DFT results

We ran SCAN on trigonal AsGa2Sb (P3m1, #156) and found that its volume is 26 Å³ per atom. We ran DFT (r2SCAN) on orthorhombic AlB3P2Sb2 (Amm2, #38) and found that its volume is 17 Å³ per atom.